Task: estimate the PBEsol result for an isolated W impurity in θ-tantalum mononitride (P-6m2).
Answer: heat of solution of W on Ta's site 0.00 eV, heat of solution of W on Ta's site at saturation 0.00 eV and change of volume by one atom of W on Ta's site -1.6 Å³